First-principles data

orthorhombic Pt₅Pd₂Zn in Pbam; r2SCAN+rVV10; density of states within about 0.4 eV of the Fermi level: 1.038 states/eV per atom
monoclinic ordered In₀.₁₂₅Ga₀.₅Al₀.₃₇₅N in Cm, Al_Ga× defect (site 4 of 4), 32-atom cell, from the pure elements; DFT-HSE06; defect formation energy: -1.88 eV
YNiCu, (110) film, about 9 Å thick (on the ordered crystal's own axes), with Zn for the outermost Cu; DFT-r2SCAN; work function: 3.52 eV
tetragonal Ag₆ZnGa in P4/mmm; HSE12; density of states within about 0.4 eV of the Fermi level: 0.234 states/eV per atom
(101̄0) rhombohedral Y₄Zn₃Al surface in R3̄m, 4.3 Å film; r2SCAN+D3(BJ); calculated band gap: 0.00 eV
(110) tetragonal RuCuAl₃ surface in I4mm, 6.6 Å film; MACE-MPA-0 (machine-learned potential); surface energy: 1.26 J/m2
Mg4Zn3 in R-3, Cu substituting for Mg (next to 8 Mg and 6 Zn), 1 in 16; DFT-HSE06; substitution energy: -0.35 eV
(100) tetragonal YbAu₂Si₂ surface in I4/mmm, 6.4 Å film; SG4 (remark: doubtful: it includes the strain energy of another functional's geometry); surface energy: 1.21 J/m2
MnAsS₄, Ge_As defect in a sheet, 1 in 6; DFT-r2SCAN; density of states within about 0.4 eV of the Fermi level: 0.168 states/eV per atom; spin polarisation near the Fermi level: -7.80 %; net spin moment of the cell: 13.79 μB; largest spin moment on one atom: 2.828 μB
rhombohedral Ca₄Zn₃Sn in R3̄m; DFT-r2SCAN; volume: 25.4 Å³/atom
(101̄1) trigonal Cr₂Mn surface in P3̄m1, 9.9 Å film; DFT-r2SCAN; density of states within about 0.2 eV of the Fermi level: 1.240 states/eV per atom
triclinic CsAg₃Br₆ in P1, v_Ag× defect (6-fold site), 30-atom cell, from the pure elements; DFT (LDA) (remark: doubtful); defect formation energy: 1.17 eV
tetragonal MgSc₂Co in P4/mmm; DFT (LDA); density of states within about 0.2 eV of the Fermi level: 0.850 states/eV per atom; spin polarisation near the Fermi level: -3.06 %; largest spin moment on one atom: 0.284 μB
(112̄0) trigonal NiPt surface in P3m1, 4.0 Å film; DFT-PBEsol; surface energy: 2.41 J/m2
cubic NaAg₃ZrS₄ in P4̄3m; DFT-r2SCAN; calculated band gap: 1.76 eV
orthorhombic Ti₆AuGa₅ in Immm, Ta_Ti defect (next to 2 Au, 6 Ga and 4 Ti), 1 in 18; DFT-r2SCAN; lattice constant a: 3.969 Å; lattice constant b: 7.969 Å; lattice constant c: 11.89 Å; mean distance from the doped site to its 12 nearest neighbours: 2.820 Å; change in volume per atom: 0.209 %